DFT results

LaTiAl2O6 (lanthanum titanium aluminum oxide) (P4/mmm, #123); SevenNet-0 (machine-learned potential); Hill shear modulus: 89.87 GPa; Young's modulus E in the Hill approximation: 237.2 GPa; elastic modulus C11: 341.6 GPa; elastic modulus C12: 176.1 GPa; elastic modulus C13: 144.5 GPa; elastic modulus C33: 362.7 GPa
CrTiN2 (P4/mmm); SevenNet-l3i5 (machine-learned potential); Hill shear modulus: 87.16 GPa; Young's modulus E in the Hill approximation: 230.8 GPa; elastic modulus C11: 344.7 GPa; elastic modulus C12: 170.6 GPa; elastic modulus C13: 138.2 GPa; elastic modulus C33: 380.5 GPa
SnSi4Ge5 (I-4, #82); PET-OMat-S (machine-learned potential); Hill shear modulus: 46.31 GPa; Young's modulus E in the Hill approximation: 112.4 GPa; elastic modulus C11: 118.7 GPa; elastic modulus C12: 34.20 GPa; elastic modulus C13: 42.74 GPa; elastic modulus C33: 111.6 GPa
TiTaCo6 intermetallic (P4/mmm, #123); EAM (force field); Hill shear modulus: 67.95 GPa; Young's modulus E in the Hill approximation: 181.6 GPa; elastic modulus C11: 236.8 GPa; elastic modulus C12: 166.9 GPa; elastic modulus C13: 157.0 GPa; elastic modulus C33: 230.8 GPa
TlAlSb2 (thallium aluminum antimonide) (P-4m2, #115); vdW-DF-cx; Hill shear modulus: 19.73 GPa; Young's modulus E in the Hill approximation: 51.17 GPa; elastic modulus C11: 72.57 GPa; elastic modulus C12: 21.91 GPa; elastic modulus C13: 32.70 GPa; elastic modulus C33: 58.33 GPa
LiZnVS4 (lithium zinc vanadium sulfide) (I-4, #82), at a pressure of 0.5 GPa; MACE-MPA-0+D3(BJ) (machine-learned potential); Hill shear modulus: 13.35 GPa; Young's modulus E in the Hill approximation: 35.32 GPa; elastic modulus C11: 45.72 GPa; elastic modulus C12: 21.27 GPa; elastic modulus C13: 29.37 GPa; elastic modulus C33: 51.78 GPa
Pb4SeSTe2 (P2/m); DFT-PBE; Hill shear modulus: 26.94 GPa; Young's modulus E in the Hill approximation: 67.22 GPa; Voigt-Reuss-Hill Poisson ratio ν_VRH: 0.247; polycrystalline longitudinal sound velocity: 3.227 km s⁻¹; transverse elastic wave velocity in the polycrystal: 1.869 km s⁻¹
Pb2ZrSnO6 (P4/mmm); SevenNet-l3i5 (machine-learned potential); Hill shear modulus: 74.00 GPa; Young's modulus E in the Hill approximation: 190.6 GPa; elastic modulus C11: 246.9 GPa; elastic modulus C12: 119.3 GPa; elastic modulus C13: 86.92 GPa; elastic modulus C33: 266.1 GPa
simple cubic Sb; SevenNet-l3i5 (machine-learned potential); Hill shear modulus: 18.98 GPa; Young's modulus E in the Hill approximation: 50.87 GPa; elastic modulus C11: 107.4 GPa; elastic modulus C12: 25.66 GPa; elastic modulus C44: 10.71 GPa; Voigt-Reuss-Hill Poisson ratio ν_VRH: 0.340; vs measured: Sb (R-3m): Young's modulus = 77.9 GPa (298 K); Sb (rhombohedral, R-3m): Poisson's ratio = 0.33 (polycrystal, derived from measured elastic moduli); Sb (trigonal, R-3m): shear modulus = 20 GPa
CaCdCo2Al8 intermetallic (Cmmm, #65); MACE-MPA-0 (machine-learned potential); Hill shear modulus: 36.38 GPa; Young's modulus E in the Hill approximation: 93.97 GPa
K4AgAuSbP (Cm); SevenNet-0 (machine-learned potential); Hill shear modulus: 7.42 GPa; Young's modulus E in the Hill approximation: 19.42 GPa
NiPdGe (nickel palladium germanide) (P-62m, #189); SevenNet-l3i5 (machine-learned potential); Hill shear modulus: 31.83 GPa; Young's modulus E in the Hill approximation: 89.34 GPa; elastic modulus C11: 186.0 GPa; elastic modulus C12: 122.9 GPa; elastic modulus C13: 147.4 GPa; elastic modulus C33: 185.2 GPa
CdHg4ZnSe6 (cadmium mercury zinc selenide) (Cm, #8); Stillinger-Weber (force field); Hill shear modulus: 22.29 GPa; Young's modulus E in the Hill approximation: 58.87 GPa; Voigt-Reuss-Hill Poisson ratio ν_VRH: 0.320; polycrystalline longitudinal sound velocity: 3.371 km s⁻¹; transverse elastic wave velocity in the polycrystal: 1.733 km s⁻¹; θ_D from elastic constants: 192.4 K
CaSrZr2O6 (calcium strontium zirconium oxide) (Cmmm, #65); SevenNet-0+D3(BJ) (machine-learned potential); Hill shear modulus: 86.83 GPa; Young's modulus E in the Hill approximation: 218.8 GPa; Voigt-Reuss-Hill Poisson ratio ν_VRH: 0.260; polycrystalline longitudinal sound velocity: 7.393 km s⁻¹; transverse elastic wave velocity in the polycrystal: 4.212 km s⁻¹; θ_D from elastic constants: 581.4 K
BaCaTi2O6 (barium calcium titanium oxide) (Fm-3m, #225); DFT-r2SCAN; Hill shear modulus: 118.7 GPa; Young's modulus E in the Hill approximation: 293.9 GPa; elastic modulus C11: 339.3 GPa; elastic modulus C12: 111.5 GPa; elastic modulus C44: 121.9 GPa
Al2NP (P3m1); PET-OMat-S (machine-learned potential); Hill shear modulus: 58.78 GPa; Young's modulus E in the Hill approximation: 150.4 GPa; elastic modulus C11: 182.3 GPa; elastic modulus C12: 61.64 GPa; elastic modulus C13: 76.60 GPa; elastic modulus C33: 239.5 GPa